Computed values

Compound; Space group; Functional; Remark; Result
Nb3Ru3Ge2Si; P31m; DFT-r2SCAN; -; "real dielectric function ε1(633 nm) 13; ε2 at 633 nm 30"
monoclinic Rb3Sc2UTe6; C2/m; r²SCAN+rVV10; -; saturation magnetisation μ_0M_s 0.082 T
HfTiZn4; F-43m; DFT-r2SCAN; metallic, and in good metals electrons carry most of the heat; "Pugh's ratio B/G 1.55; longitudinal elastic wave velocity (vl) 5.06 km/s; vt 2.98 km/s; Debye-averaged speed of sound 3.31 km/s; Debye temperature 395 K; κ_min 0.99 W/(m·K)"
cubic Y2MnGa6; Fm-3m; DFT-r2SCAN; -; "lightness (L*) 79; a* (CIELAB colour) 2; b* value 0.00; C* value in CIELAB color space 2"
SmNiSi2; Cmcm; DFT-r2SCAN; -; "C44 95.4 GPa; C55 72.3 GPa; C66 87.9 GPa"
orthorhombic RuIr5Ga6; Immm; DFT-r2SCAN; -; "volume-normalised absorption cross-section of a small spherical particle in water over 400–700 nm 14 μm²/μm³; volume-normalised absorption cross-section of a small spherical particle in water over 700–1350 nm 6.8 μm²/μm³"
monoclinic CeGaSe2; P2_1/m; DFT-r2SCAN; -; "closest Ga–Se contact distance 2.47 angstrom; closest Ce–Se contact distance 3.06 angstrom"
monoclinic Na2CeScSe4; P2/m; r²SCAN+rVV10; -; "electron effective mass along the b axis 0.62 mₑ; conduction-band effective mass 9° off the bc-plane normal 0.75 mₑ; electron m* at 9° relative to the c axis 1.3 mₑ"
tetragonal LaSe2; I4/mmm; r²SCAN+rVV10; -; "absorptive part of the interband relative permittivity at 0.5 eV 0.89; absorptive part of the interband relative permittivity at 0.75 eV 1.2; absorptive part of the interband relative permittivity at 1 eV 7.1; absorptive part of the interband relative permittivity at 1.25 eV 2.7; absorptive part of the interband relative permittivity at 1.5 eV 1.8; absorptive part of the interband relative permittivity at 2 eV 1.8"
monoclinic CsNp(SO4)2; P2_1/c; DFT-r2SCAN; -; Np atomic magnetic moment μ(Np) 3.55 μ_B
monoclinic KHF; C2/m; r²SCAN+rVV10; -; "mh at 13° to [001] 5.5 mₑ; hole effective mass along [010] 6.3 mₑ; hole effective mass mh* at 13° from the (100) normal 14 mₑ"
Ag2MgSnTe4; I-42m; r²SCAN+rVV10; -; electron effective mass 0.12 mₑ